Computed values

| Crystal | System | Theory | Remark | E(adsorbed products) − E(separated reactants) [eV] | Overall energy change of reaction from isolated reactants to isolated products [eV] | Desorption energy E_des of the gas-phase product [eV] |
|---|---|---|---|---|---|---|
| a-HfO2 with 6.7 F/nm² | reaction F* + HfCp(NMe2)3 → NMe2* + Hf(C5H5)F(NMe2)2 (HfCp(NMe2)3 = (cyclopentadienyl)tris(dimethylamido)hafnium), 1.19 nm² cell | HSE06-D3(BJ)//r2SCAN+rVV10 | not checked against measurements; one patch of a glass that a learned potential made; the slab has a lower form | -1.84 | -0.23 | 1.60 |